- freestanding ZrO2 membrane with (001) faces and 6 cation layers, derived from the polar oIII polymorph (Pca2_1), polar axis: c, positive face: 2 F⁻ added per cell, negative face: 2 × (O → F) per cell, cell area: 27 Å², face labels: by as-cut polarization: HSE06 on r2SCAN+rVV10 geometries (remark: not checked against measurements; the film left that phase as it relaxed, and what it became depends on the search) excess energy normalised to surface area, averaged over both sides, taking the crystal and free HF and H2O at 0 K as zero -0.306 J/m², E_rel w.r.t. bulk monoclinic P21/c, HF(g) and H2O(g) at 0 K -22.3 meV per cation, vacuum-level shift on going from the negatively to the positively polarised face 0.00 eV
- freestanding HfO2 membrane with (001) faces and 4 cation layers, derived from the polar oIII polymorph (Pca2_1), polar axis: c, substitution: O → 2 F, substitutions per face per cell: 2, cell area: 26 Å², face labels: by as-cut polarization: r2SCAN+rVV10 (remark: not checked against measurements; the film left that phase as it relaxed, and what it became depends on the search) excess energy normalised to surface area, averaged over both sides, taking the crystal and free HF and H2O at 0 K as zero -1.440 J/m², E_rel w.r.t. bulk monoclinic P21/c, HF(g) and H2O(g) at 0 K -544.0 meV per cation, vacuum-level shift on going from the negatively to the positively polarised face 0.00 eV
- freestanding Hf0.5Zr0.5O2 membrane with (001) faces and 6 cation layers, derived from the polar oIII polymorph (Pca2_1), polar axis c, Hf and Zr in alternate planes, with 1 × (O replaced by NH) on each face per 26 Å² cell, faces named by its polarization as cut: LDA on r2SCAN+rVV10 geometries (remark: not checked against measurements; the film left that phase as it relaxed, and what it became depends on the search) excess energy normalised to surface area, averaged over both sides, taking the crystal and free NH3 and H2O at 0 K as zero 2.382 J/m², E_rel w.r.t. bulk monoclinic P21/c, NH3(g) and H2O(g) at 0 K 699.2 meV per cation